Computed values

formula	case	method	remark	result
wurtzite GaN with Ca on 33.3% of the cation sites and Ta on 16.7% of the cation sites	stress-free, one quasi-random Ga24Ca16Ta8N48 cell	PBEsol	not checked against measurements	static dielectric constant perpendicular to c at fixed strain 13.35; static relative permittivity ε<sub>r</sub> along c at constant strain 15.38
the reaction HCOOH* → COOH* + H* on Rh(111) precovered with 3.0 CH2CHCH2 per nm²	1.01 nm² cell	rev-vdW-DF2	this method missed its lab check on clean surfaces' barriers; the clean surface's value is doubtful	transition-state energy relative to that on the clean surface, both referenced to the gas phase 0.01 eV